Calculated properties

Y3AgAu2In3(10-10) slab [P-62m, no. 189], top layer In, then Au and, on the other side, top layer YAgIn, then In; r²SCAN; mean surface energy 1.26 J/m²; mean tensile surface stress averaged over directions 1.2 N/m
MgCu2-type TmAl2(111) slab, top layer 3 Al, then Tm and, on the other side, top layer Tm, then Al; r²SCAN; mean surface energy 1.43 J/m²; mean tensile surface stress averaged over directions 1.4 N/m
WCo7 [P-6m2], (10-10) surface, ending in 2 Co over 2 Co and 2 Co and, on the other side, ending in WCo over 2 Co; r²SCAN; mean surface energy 2.52 J/m²; mean tensile surface stress averaged over directions 2.0 N/m
MgAgAu4(110) slab [C2/m, no. 12], top layer Au, then Ag and, on the other side, top layer Au, then Mg; r²SCAN; mean surface energy 1.04 J/m²; mean tensile surface stress averaged over directions 1.3 N/m
TaMo5(001) slab [C2/m, no. 12], top layer Mo, then Mo, Mo and Ta and, on the other side, top layer Mo, then Mo and Ta; r²SCAN; mean surface energy 3.35 J/m²; mean tensile surface stress averaged over directions 2.6 N/m
ScMgPd2Ga2(10-11) slab [P-3m1, no. 164], top layer Pd, then Ga and, on the other side, top layer Mg, then Pd; r²SCAN; mean surface energy 1.37 J/m²; mean tensile surface stress averaged over directions 0.7 N/m
filled skutterudite ThRu4P12(211) slab, top layer P, then ThRu2 and, on the other side, top layer P, then P, P, P and Ru2P2; r²SCAN; mean surface energy 1.82 J/m²; mean tensile surface stress averaged over directions 0.3 N/m
HfZr2NiIr2Ga3(131) slab [Amm2, no. 38], top layer NiGa, then ZrGa2 and, on the other side, top layer 2 Ir, then HfZr; r²SCAN; mean surface energy 1.77 J/m²; mean tensile surface stress averaged over directions 2.2 N/m
BaCu2GeS4(10-10) slab [P3121, no. 152], top layer S, then Cu, S and BaGe and, on the other side, top layer S, then Ge; r²SCAN; mean surface energy 0.57 J/m²; mean tensile surface stress averaged over directions 0.2 N/m
W3Al(110) slab [Pm-3n, no. 223], top layer Al, then W and, on the other side, top layer W, then W and W; r²SCAN; mean surface energy 3.22 J/m²; mean tensile surface stress averaged over directions 3.8 N/m
NaLiCO3(001) slab [P1, no. 1], top layer Na, then O and, on the other side, top layer Li, then 2 Li; r²SCAN; mean surface energy 0.64 J/m²; filled surface states above valence top 0.60 eV; mean tensile surface stress averaged over directions 0.7 N/m
Sr2PdZn3Ga4(001) slab [P-4m2, no. 115], top layer Ga, then PdZn and, on the other side, top layer Sr, then Zn; r²SCAN; mean surface energy 1.03 J/m²; mean tensile surface stress averaged over directions 0.7 N/m
AgCuZnSiTe4 [I-4], (101) surface, ending in half a plane of Zn over Te; r²SCAN+rVV10; mean surface energy 0.46 J/m²; mean tensile surface stress averaged over directions 0.0 N/m
BaAg2(0001) slab [P6/mmm, no. 191], top layer Ba, then 2 Ag and, on the other side, top layer 2 Ag, then Ba; r²SCAN; mean surface energy 0.69 J/m²; mean tensile surface stress averaged over directions 0.4 N/m
Zr5FeSb3 [P63/mcm], (10-11) surface, ending in Sb over Zr and, on the other side, ending in ZrFe over Zr; r²SCAN; mean surface energy 1.51 J/m²; mean tensile surface stress averaged over directions 1.7 N/m
Ag2Te2O7(011) slab [Imma, no. 74], top layer 3 O, then O and, on the other side, top layer O, then 2 O; r²SCAN; mean surface energy 0.94 J/m²; mean tensile surface stress averaged over directions 2.2 N/m
Nb4Co4Si7 [I4/mmm], (110) surface, ending in 2 Si over Si and, on the other side, ending in 2 Si over Nb; r²SCAN; mean surface energy 2.44 J/m²; mean tensile surface stress averaged over directions 1.6 N/m
Cd4Te2SeS(110) slab [I-42m, no. 121], top layer Cd2Te2, then Cd2SeS and, on the other side, top layer Cd2SeS, then Cd2Te2; r²SCAN+rVV10; mean surface energy 0.41 J/m²; mean tensile surface stress averaged over directions 0.3 N/m
CaRhIn4(100) slab [Pmma, no. 51], top layer In, then In and CaRhIn and, on the other side, top layer In, then CaRhIn; r²SCAN; mean surface energy 1.03 J/m²; mean tensile surface stress averaged over directions 0.4 N/m
stannite Cu2ZnGeS4(101) slab, top layer half a layer of Zn, then S; r²SCAN; mean surface energy 0.65 J/m²; mean tensile surface stress averaged over directions -0.3 N/m
Y6Si2TeSe3 [C2/m], (001) surface, ending in Te over Y and, on the other side, ending in Y over Se; r²SCAN+rVV10; mean surface energy 1.16 J/m²; mean tensile surface stress averaged over directions 0.7 N/m
Ag2NiRhO4 [P2/m], (100) surface, ending in O over AgRh and, on the other side, ending in O over AgNi; r²SCAN; mean surface energy 0.99 J/m²; mean tensile surface stress averaged over directions 0.7 N/m
C14 Laves phase Mg2Cu3Si(10-11) slab, top layer MgCu, then Si and, on the other side, top layer Mg, then 2 Cu; r²SCAN; mean surface energy 1.52 J/m²; mean tensile surface stress averaged over directions 1.4 N/m
PrCuIn [P-62m], (11-21) surface, ending in 2 Cu over 2 Pr and, on the other side, ending in CuIn over Pr; r²SCAN; mean surface energy 1.04 J/m²; mean tensile surface stress averaged over directions 1.1 N/m